Calculated properties

## rock salt Zn0.67Mg0.33O with Se on 2.08% of the anion sites, zero pressure, one Zn32Mg16O47Se SQS
r2SCAN+rVV10 results
effective coordination number of Se: 6.0
mean bond length of Se: 2.342 Å